Simulation summary

crystal, space group, functional, mean distance from the Sc site to its 14 nearest neighbours [Å]
ScMo2Cr, "P2/m, #10", GGA-PBEsol, 2.892